CuAu-I In₀.₅Al₀.₅As / r²SCAN and r²SCAN+rVV10 / largest component of the Pockels tensor 2.06 pm/V / maximum n³r 63.0 pm/V / largest n³r divided by the dielectric constant along the field 5.15 pm/V
elpasolite Cs₂KCrF₆ / r²SCAN+U and HSE06 / ωLO,max 565 cm-1
Sc₄BiS₂ [No. 63] / r²SCAN / average Sc vibrational frequency ωav 191 cm-1 / average Bi vibrational frequency ωav 86 cm-1 / average S vibrational frequency ωav 285 cm-1
InAlS₃ [No. 36], at 600 K / r²SCAN+rVV10 / heat-carrier mean free path (median) 41 nm / median group velocity of heat-carrying phonons 2.6 km s⁻¹ / median lifetime of heat-carrying phonons 14 ps